{"formula": "surface obtained by adsorbing 12.0 HBr per nm² on bare a-InGaZnO4", "case": "1.16 nm² slab cell", "xc": "r2SCAN+rVV10", "remark": "a rebuilt layer, which a real surface needn't reach; from a provisional projection; one patch of a glass that a learned potential made", "mean ICOHP of the intact Ga–O back bonds before modification, for surface Ga bonded to 1 Br of the added atoms [eV]": -5.67, "final-state average ICOHP of the unbroken back bonds to O of surface Ga atoms having 1 added Br neighbors [eV]": -5.54}